Calculated properties

We ran BEEF-vdW on the (001) surface of TiV3 (P4/nmm) (12.5 Å film) (remark: doubtful: it includes the strain energy of another functional's geometry) and found that its γ_surf is 1.5 J/m2. When a ZrCoSi(001) slab (#62) (17.6 Å film) is calculated with LDA (remark: doubtful: it includes the strain energy of another functional's geometry), the γ_surf is 2.9 J/m2. When the (010) surface of Cd3Se2Te (Imm2) (13.2 Å film) is calculated with HSE06, the γ_surf is 0.3 J/m2. We ran HSE06 on an In3Te2(11-20) slab (#166) (8.6 Å film) (remark: doubtful: it includes the strain energy of another functional's geometry) and found that its γ_surf is 0.2 J/m2. We ran HSE06 on a Ta4SnC2P(11-20) slab (#187) (8.1 Å film) (remark: doubtful: it includes the strain energy of another functional's geometry) and found that its γ_surf is 2.5 J/m2. When the (10-11) surface of Pt2Ag3 (R-3m) (4.8 Å film) is calculated with PBEsol, the γ_surf is 1.6 J/m2. We ran MS1 on a CuGe2P3(100) slab (#44) (7.6 Å film) (remark: doubtful: it includes the strain energy of another functional's geometry) and found that its γ_surf is 0.8 J/m2. We ran HISS on a CaLa4Ag5(110) slab (#123) (10.5 Å film) (remark: doubtful: it includes the strain energy of another functional's geometry) and found that its γ_surf is 0.8 J/m2. When a MgLaAu4Zn2(10-10) slab (#166) (3.9 Å film) is calculated with r²SCAN, the γ_surf is 1.0 J/m2. When an Y5NiAu4(110) slab (#123) (7.5 Å film) is calculated with HSE06 (remark: doubtful: it includes the strain energy of another functional's geometry), the γ_surf is 1.1 J/m2. When the (100) surface of CrB-type ScSi (Cmcm) (4.0 Å film) is calculated with r²SCAN, the γ_surf is 1.9 J/m2. We ran HSE06 on the (100) surface of Pd3Au3Cu2 (Immm) (5.9 Å film) (remark: doubtful: it includes the strain energy of another functional's geometry) and found that its γ_surf is 1.4 J/m2. We ran PBEsol on a LiGaO2(110) slab (#122) (4.7 Å film) and found that its γ_surf is 1.3 J/m2. When a SrAgTeF(100) slab (#129) (10.7 Å film) is calculated with HISS (remark: doubtful: it includes the strain energy of another functional's geometry), the γ_surf is 0.6 J/m2. We ran HISS on a Mg6Pd2Zn(11-20) slab (#164) (4.6 Å film) (remark: doubtful: it includes the strain energy of another functional's geometry) and found that its γ_surf is 0.8 J/m2. We ran LDA on a Mg2Si(111) slab (#225) (11.0 Å film) (remark: doubtful: it includes the strain energy of another functional's geometry) and found that its γ_surf is 0.7 J/m2.